formula; symmetry; system; functional; remark; result
cubic Y2O3; Ia-3; Al on Y's site next to interstitial H, in its lowest form at each charge; DD-r²SCAN; "the pair may not be bound; not checked against measurements"; "relaxation volume ΔV_rel of the -1 charge state, Fermi energy at the valence band edge -12.0 Å^3; relaxation volume (charge state -1, electron reservoir at the CBM) -16.7 Å^3; minimum dE_f/dε over defect orientations for biaxial tensile strain in the (001) plane, q = -1, EF at the VBM 92 meV/%; maximum dE_f/dε over defect orientations for biaxial tensile strain in the (001) plane, q = -1, EF at the VBM 133 meV/%; strain derivative of the defect formation energy for uniaxial stress along [110] (tensile strain positive), charge state -1, EF at the VBM, minimum over defect orientations 24 meV/%; maximum strain derivative of the defect formation energy over orientations, uniaxial tension along [110], charge state -1, Fermi level at the VBM 83 meV/%"
4H-SiC; P63mc; interstitial N next to interstitial O, in its lowest form at each charge; DD-r²SCAN; not checked against measurements; "relaxation volume ΔV_rel of the -1 charge state, Fermi energy at the valence band edge 17.0 Å^3; relaxation volume (charge state -1, electron reservoir at the CBM) 16.5 Å^3; strain derivative of the defect formation energy, dE_f/dε, for biaxial tension in the (001) plane, q = -1, EF at the VBM -398 meV/%; strain derivative of the defect formation energy for uniaxial stress along [100] (tensile strain positive), charge state -1, EF at the VBM, minimum over defect orientations -196 meV/%; maximum strain derivative of the defect formation energy over orientations, uniaxial tension along [100], charge state -1, Fermi level at the VBM -84 meV/%"